Calculated properties

clean (0001) surface of ruthenium in comparison with amorphous SiO2 bearing 4.1 OH per square nanometer, initial uptake of RuO4 after the inhibitor 3-hexyne (100 Pa; a full layer wherever it stays), gas-phase precursor at a pressure of 10 Pa by transition-state theory on rev-vdW-DF2//r2SCAN+rVV10 (no better than guessing on published processes) (remark: this method missed its lab check on sticking probabilities; first steps on ideal surfaces, not a film's selectivity; one patch of a glass that a learned potential made; the limits are for a further step that takes 1 s or no time; the slab has a lower form; this approach missed its lab check on selectivity; uptake on Ru(0001) is rough) => lower limit of log_10[R_uptake(Ru(0001))/R_uptake(SiO2)] at 150 °C 12.2, lower limit of log_10[R_uptake(Ru(0001))/R_uptake(SiO2)] at 250 °C 10.6, lower limit of log_10[R_uptake(Ru(0001))/R_uptake(SiO2)] at 350 °C 9.4, log10(uptake rate on Ru(0001) / uptake rate on SiO2) at 150 °C, upper limit 24.7, log10(uptake rate on Ru(0001) / uptake rate on SiO2) at 250 °C, upper limit 23.0, log10(uptake rate on Ru(0001) / uptake rate on SiO2) at 350 °C, upper limit 21.7